crystal & system & functional & remark & result \\
\hline
reaction Ir(MeCp)(chd)* → Ir(chd)* + (MeCp)* on Ir(111) precovered with 5.6 CO per nm² & 1.61 nm² cell, chd: 1,3-cyclohexadiene & RPBE//rev-vdW-DF2 & this method puts whole depositions too far uphill; includes a transfer of charge that depends on the cell, and is probably overstated & reaction energy (each species adsorbed separately) -1.09 eV \\
clean Ge(001)-(2×1) apart from the reaction site & reaction GaCH3* → Ga* + CH3* (decomposition of an adsorbed fragment; the group's CH3 moves to a surface Ge atom that is two bonds from its site) bridging the two atoms of one dimer (Ge and Ge), 2.56 nm² cell & rev-vdW-DF2//r2SCAN+rVV10 & not checked against measurements; the initial surface has a lower form; the surface rearranged as it relaxed & reaction energy -0.93 eV \\
the reaction Al(CH3)2(Cp)* → Al(CH3)(Cp)* + CH3* on Al-terminated NiAl(100) & - & optB88-vdW//rev-vdW-DF2 & this method puts whole depositions too far uphill; an adsorbate's ring lies on the surface, and has nearly left its metal & reaction energy (each species adsorbed separately) -0.32 eV \\
otherwise H-covered diamond(110) & reaction SiH3* → SiH2* + H* (decomposition of an adsorbed fragment; the group's H moves to a surface C atom that is bonded to its site) at two bonded surface atoms (C-SiH3 and bare C), 1.07 nm² cell & rev-vdW-DF2//r2SCAN+rVV10 & not checked against measurements; the reference surface relaxed to a lower form & reaction energy -0.17 eV \\
the reaction CoCl2* → CoCl* + Cl* on Co/Si-terminated CoSi(100) precovered with 15.4 H per nm² & 1.17 nm² cell & RPBE//rev-vdW-DF2 & this method puts whole depositions too far uphill; the program warned about an electronic state & reaction energy (each species adsorbed separately) 0.08 eV \\
LiF(100) & ligand transfer F* + CH3COOH → CH3COO* + HF, which hands CH3COO to a top Li atom (originally bonded to 5 F), 1.18 nm² cell & RPBE//r2SCAN+rVV10 & not checked against measurements; the ligand ends on another atom & reaction energy (from the separated reactants to the separated products) 0.95 eV \\
bare MgO(100) & etch step PF3(g) → F (on 2 Mg) + PF2 (on 2 Mg and 1 O), with the surface's Mg-O parted (PF3 breaking its P-F bond), 1.41 nm² cell & rev-vdW-DF2//r2SCAN+rVV10 & not checked against measurements; the product is barely a minimum & reaction energy (from the separated reactants to the product) -0.19 eV \\
the reaction Pt(CH2CHCH2)2* → Pt(CH2CHCH2)(CH2CCH2)* + H* on Pt(111) & - & RPBE//rev-vdW-DF2 & this method puts whole depositions too far uphill & reaction energy (each species adsorbed separately) 0.10 eV \\
Langmuir–Hinshelwood step H$_{2}$O* + Cl* → HCl* + OH* on the (110) surface of Mo precovered with 8.9 Cl per nm² & 1.12 nm² cell & optB88-vdW//rev-vdW-DF2 & not checked against measurements; the layer rearranges into a higher form than its reference, and a lower one may exist & reaction energy (each species adsorbed separately) -0.21 eV \\
adsorbate-free GaP(110) & etch step *PH2 + *PH → *P + PH3(g) (PH3 forming from PH2 and a neighbouring PH; once the site has reacted with 3 HCl), 1.25 nm² cell & HSE06-D3(BJ)//r2SCAN+rVV10 & not checked against measurements; other bonds change too; the initial surface may have a lower form & reaction energy (to the separated products, at the best site found) 1.13 eV \\
RuF5* → RuF4* + F* elementary reaction on Al-terminated RuAl ((100) facet) with an F precoverage of 11.2 per nm² & supercell area of 1.07 nm² & optB88-vdW//rev-vdW-DF2 & this method puts whole depositions too far uphill; the surface itself rearranges; the layer rearranges into a higher form than its reference, and a lower one may exist & reaction energy (each species adsorbed separately) -1.36 eV \\
Zr$_{2}$Al$_{2}$O$_{7}$ glass & reaction Zr-O + NH3 → Zr-NH2 + H-O of one molecule with one Zr-O bond, at one 2.17 Å bond picked as typical, with the attacked Zr bonded to 7 O, and the leaving O to 1 Al and 2 Zr at angles of 97° and 107° to the bond & r2SCAN on r2SCAN+rVV10 geometries & the same calculation in r2SCAN+rVV10 missed its lab check on reaction energies; a learned potential made the glass; other bonds change too; the search is unsure in glasses with a metal; the attacked bond doesn't fully break & reaction energy (from the free gas and the empty glass, negative if favourable) 2.86 eV \\